GGA-PBEsol gives UAsTe (P4/nmm) ((001) plane strained biaxially by +3%) a lowest zone-center optical phonon frequency (negative if imaginary) of 48.06 cm-1.

PET-MAD-S 1.6 (machine-learned potential) predicts that Ag2ZnAl2S5 (Cm) has a lowest zone-center optical phonon frequency (negative if imaginary) of 36.68 cm-1.

HSE predicts that Hf2WSi2Ge (Cmmm) has a lowest zone-center optical phonon frequency (negative if imaginary) of 28.77 cm-1.

GGA-PBEsol predicts that PbHg2SSe2 (Cmc2_1) has a lowest zone-center optical phonon frequency (negative if imaginary) of 16.83 cm-1, a mean electronic dielectric constant ε∞ of 9.313 and a long-wavelength index of refraction (isotropic average) of 3.052.